Calculated properties

cotunnite-type CaH2 [Pnma, no. 62], +6.75% [001]/[100] shear strain by DFT (PBE) → energy relative to the unstrained cell 5.959 meV/atom, shear stress 2.367 GPa
nitratine (NaNO3), at 4 GPa by DFT-LDA (remark: doubtful) → hole mass (harmonic mean over directions) 6.172 m_e
Tl2ClI [Amm2, no. 38], uniaxially strained by -3% along [100] by DFT-LDA → electron effective mass 0.31 electron masses
GeSi5N8 [Pm, no. 6], uniaxially strained by +1% along [010] by DFT (PBEsol) → hole mass (harmonic mean over directions) 1.042 m_e, energy relative to the unstrained cell 1.564 meV/atom, uniaxial stress, positive in tension 4.603 GPa
WSSe, sheet by PBE0@PBE → electron affinity 3.03 eV
Sn2Ge3Si7 [P3m1] by SevenNet-0 (machine-learned potential) → elastic constant C44 22.82 GPa, Poisson's ratio (Hill average) 0.317, Vickers hardness (empirical estimate) 4.026 GPa, longitudinal speed of sound in a polycrystal 5.067 km/s, transverse speed of sound in a polycrystal 2.625 km/s, elastic Debye temperature 306.2 K
TaW2Mo [P2/m, no. 10], (001) biaxial strain, ε∥ = +2.25%, ε⊥ = 0 by DFT (PBEsol) → density of states within about 0.2 eV of the Fermi level 0.404 states/eV per atom, mean Fermi velocity 7.147 10⁵ m/s, energy relative to the unstrained cell 30.38 meV/atom, mean in-plane stress, positive in tension 12.97 GPa
Cd2InVAs4 [I-4, no. 82] by PET-OMAD-S (machine-learned potential) → formation energy 0.01 eV per atom
GeSb2Se2Te2, isolated sheet, +1.5% uniaxial strain along the shortest lattice vector by LAK (remark: doubtful) → ionization energy 5.72 eV
Ba3TaTi2O9 [P4/mmm] by DFT (PBE) → volume 13.6 Å³ per atom
Ge8STe7 [Pmmm, no. 47] by PET-OMAD-S (machine-learned potential) → lowest optical phonon at the zone centre (negative if imaginary) -117.1 cm⁻¹
Ag3Cu3Sn2 [Pmm2, no. 25], under biaxial strain of -0.5% in the (001) plane by MACE-MPA-0 (machine-learned potential) → volume 17.0 Å³ per atom
CoAgAl2 [P4/mmm], -2% biaxial strain in the (001) plane by PET-OMat-S (machine-learned potential) → volume 14.0 Å³ per atom
Mo2Se3Te [P3m1, no. 156], under biaxial strain of +2.4% in the (0001) plane by PBE+D3(BJ) (remark: doubtful) → static dielectric constant 16.6
Ge3Sn [P-3m1], +0.8% biaxial strain in the (0001) plane by DFT (PBEsol) (remark: without LO-TO splitting) → highest zone-center phonon 252 cm⁻¹
As4P3I3, isolated sheet, biaxial strain ε∥ = +4% by DFT (PBE) (remark: doubtful) → ionization energy 5.45 eV